Pd₂NaSi₂ in I4/mmm, tetragonal by r2SCAN → magnetic moment 0.00 Bohr magnetons per atom
Pd₃As in Pnma, orthorhombic by r2SCAN → magnetic moment 0.00 Bohr magnetons per atom
InIrGd in P-62m, hexagonal by r2SCAN+rVV10 → magnetic moment 0.00 Bohr magnetons per atom
TiPb₁₈GeO₂₂ in I4, tetragonal by HSE06+D3 → magnetic moment 0.00 Bohr magnetons per atom
MgNiSi2O6 in C2/c by r2SCAN (remark: the magnetic order is undecided) → magnetic moment 0.20 Bohr magnetons per atom
Ga₂Ni₃Sc in P-3m1, trigonal by r2SCAN → magnetic moment 0.00 Bohr magnetons per atom
MgGeTeO6 in P42nm by r2SCAN+rVV10 → magnetic moment 0.00 Bohr magnetons per atom
Ti₂Sc₂O₇ in C2/m, monoclinic by HSEsol → magnetic moment 0.00 Bohr magnetons per atom